formula & symmetry & system & method & remark & result \\
\hline
CH2CNH* on Al/Ru-terminated RuAl(110) & - & - & rev-vdW-DF2 & this method missed its lab check & E_ads (negative if bound) -2.61 eV; ΔEf (vs. CH4(g), NH3(g), H2(g)) 1.70 eV \\
polar Pca2₁ ZrO2 with cation-site fractions of 6.25% Ge and 6.25% Sn & - & stress-free, one quasi-random Zr28Ge2Sn2O64 cell & HSE & the polar phase is strongly distorted & average clamped static dielectric constant 30.4; ε11^S (static, a = long axis) 19.3; ε22^S (static) 30.5; polar-axis (c) static dielectric constant, strain-clamped 41.6 \\
β-Ga2O3 & C2/m & Mo_Ga, charge +2, spin 1/2, on the Ga site with 6 O at a mean 2.00 Å, about Cs symmetry, nucleus: Mo with 6 O at 1.90 to 2.09 Å, part of the defect and with the most spin & r²SCAN on HSE06 geometries & not checked against measurements & eQV_zz/h for ⁹⁵Mo -3.85 MHz \\
zinc-blende SiGe & F-43m & Sn on Ge's site next to a vacancy of Si, an ordered alloy, charge -1, spin 1/2, about Cs symmetry, nucleus: Si with 4 Ge at 2.39 to 2.40 Å, 7.14 Å from the atom with the most spin, mean of 2 alike & HSE & sensitive to the k-mesh; the isotropic part lacks core polarization & ²⁹Si principal hyperfine coupling constant (smallest in magnitude) -3.10 MHz; ²⁹Si A-tensor principal component of second-largest magnitude -3.28 MHz; silicon-29 hyperfine interaction along the principal axis of strongest coupling -8.43 MHz \\
Si3Ti5 & P63/mcm & Cr_Si & PBEsol on r²SCAN geometries & not checked against measurements & Cr impurity formation energy, referenced to bulk Cr and bulk Si 3.22 eV \\
α-Bi2Se3 & - & C_Bi & DD-RSH-CAM & - & nearest-neighbour C–Se distance, charge state +1 1.85 Å; magnitude of the C displacement from its lattice site for defect charge +1 1.22 Å \\
Hf0.5Zr0.5O2:K (Pca2₁, 6.25% cation-site substitution, 4.69% of O sites vacant for charge balance) & - & stress-free, one quasi-random Hf15Zr15K2O61 cell, single domain, axis 1 the long one and 3 along the polarization as counted from fluorite & HSE & not checked against measurements; a more distorted form of the stress-free polar phase is lower & piezoelectric strain coefficient d33 -0.8 pm/V; piezoelectric strain coefficient d31 -2.9 pm/V; piezoelectric strain coefficient d32 -3.6 pm/V; piezoelectric strain coefficient d15 -3.7 pm/V; piezoelectric strain coefficient d24 4.8 pm/V; d33,f with in-plane substrate clamping, along c -2.79 pm/V \\
single In adatom at a close-packed step of Mo(110) & - & - & RPBE & - & adatom energy at the step bottom relative to the terrace -0.588 eV \\
the reaction Ti(N(CH3)2)2Cl2* → Ti(CH3NCH2)(N(CH3)2)Cl2* + H* on Al-terminated γ-TiAl(110) precovered with 7.3 Cl per nm² & - & 1.37 nm² cell & r²SCAN+rVV10//rev-vdW-DF2 & the same calculation in rev-vdW-DF2 missed its lab check on clean surfaces' barriers; the layer has a lower arrangement that the search missed; the barrier may be too high, as the path starts above the reactants' lowest state; the surface itself rearranges; counts from the reactant's rearranged layer; the top may be too high, as its layer is in a higher form than the reactant's; the search may have missed a lower arrangement of the layer; may include a further rebuilding of the surface; the layer is metastable; the barrier may be too low, as DFT didn't follow the whole path; the slab's lower magnetic state isn't used; it binds differently on the clean surface & transition-state destabilisation relative to the clean surface, both energies referenced to the gas (positive = less stable) 1.00 eV \\
O interstitial near the o-Hf0.5Zr0.5O2(100)/a-SiO2 interface & - & 1.0 Å into the amorphous SiO2 from interface 2, bonded to 1 O at charge +2, bonded to 1 Hf + 1 Si at charge -2, Fermi level at the VBM of orthorhombic Hf0.5Zr0.5O2, against O2 molecules & HISS & one site in one model; not checked against measurements & formation energy for a defect charge of 0 1.00 eV \\
amorphous ternary oxide containing indium and zinc in a mole ratio of 2 to 1 & - & O atom (bonded to 3 In and 1 Zn; 3.25 Å from the defect) at an O vacancy holding one H (charge -1; as H on metal; the missing O was bonded to 2 In and 2 Zn; nearest metals Zn at 2.1 Å, Zn at 2.2 Å, In at 2.5 Å, In at 2.5 Å and In at 3.2 Å) & r²SCAN & not checked against measurements; a learned potential made the glass; the structure isn't a minimum in HSE06; it may ionize in a larger cell; metals trap two of the electrons, and in HSE06 such forms are almost never as stable as charge +1; includes a lasting rearrangement of the glass; without the cell's charged background, about 0.2 eV higher per unit of positive charge; with the core hole its sign may differ & initial-state O 1s core-level binding energy shift relative to the O average in the defect-free film 0.32 eV; initial-state O 1s core-level shift (CLS) from the same atom's binding energy in the pristine structure 0.15 eV \\
hcp Ru (21-31) twin grain boundary with Mn solute atoms & - & substituting for Ru, 3.21 solute atoms per nm² & GGA-PBEsol & - & manganese solute magnetic moment 2.10 μB \\